CoSi2 (Fm-3m), fluorite-type structure, in shear on (001) along [100], other stresses relaxed; DFT (PBEsol) (remark: the same calculation in r2SCAN missed its lab check; in r2SCAN an instability sets in before the peak); τ$_{ideal}$ (true shear stress, first peak) 11.8 GPa
Ag (Fm$\bar{3}$m, No. 225), under (111)[11$\bar{2}$] shear, all other stress components relaxed; DFT (PBEsol) (remark: the same calculation in r2SCAN missed its lab check); τ$_{ideal}$ (true shear stress, first peak) 1.51 GPa
C (Fd-3m), in shear on (111) along [11-2], other stresses relaxed; RPBE (remark: the same calculation in r2SCAN missed its lab check); τ$_{ideal}$ (true shear stress, first peak) 89.1 GPa
GaN (P63mc), ordered alloy with In on 1 of 6 Ga sites, wurtzite structure, neutral Ga5InN6 cell of symmetry P31m, in shear on (10-10) along [-12-10], other stresses relaxed; HSE06 on r2SCAN geometries (remark: not checked against measurements; earlier instabilities weren't tested); theoretical shear strength estimated at the r2SCAN peak-stress strain 18.2 GPa
LiTaO$_{3}$ (R3c, No. 161), LiNbO$_{3}$-type phase, under pure shear stress on (01$\bar{1}$2) along [0$\bar{1}$11]; DFT (PBEsol) (remark: the same calculation in r2SCAN missed its lab check); τ$_{ideal}$ (true shear stress, first peak) 13.3 GPa
GaAs (F-43m), ordered alloy with Mg on 1 of 8 Ga sites, neutral Ga7MgAs8 cell of symmetry F-43m, in shear on (111) along [11-2], other stresses relaxed; r2SCAN meta-GGA (remark: not checked against measurements; earlier instabilities weren't tested); τ$_{ideal}$ (true shear stress, first peak) 4.93 GPa; engineering shear strain γ at the ideal shear strength 31.5 %; change in ideal shear strength relative to the pure host -22.4 %
SiC (P6$_{3}$mc, No. 186), 4H phase, sheared along [2$\bar{1}$$\bar{1}$0] on (0001), remaining stresses zero; DFT (PBEsol) (remark: the same calculation in r2SCAN missed its lab check); τ$_{ideal}$ (true shear stress, first peak) 29.9 GPa
MgO (Fm$\bar{3}$m, No. 225), under (001)[100] shear, all other stress components relaxed; DFT (PBEsol) (remark: the same calculation in r2SCAN missed its lab check); τ$_{ideal}$ (true shear stress, first peak) 27.2 GPa